With r2SCAN, we obtain for interstitial He at the C-core 90° Lomer dislocation in SiC (No. 216) (Burgers vector 1/2⟨110⟩, line along ⟨110⟩, glide plane (001), core structure: 5/7 ring, one defect per 12.3 Å of line) (remark: the crystal between the cell's cores is strongly sheared) a nearest-neighbor distance of He at the dislocation core, charge state 0 of 2.19 Å, a Löwdin atomic charge of He at the dislocation core (defect charge state 0) of 0.05 e, a separation between the most favourable binding site and the centre of the dislocation core in charge state 0 of 0.8 Å and an excess Voronoi volume, in the undecorated dislocation core, of the lowest-energy site for defect charge 0 of 1.1 %.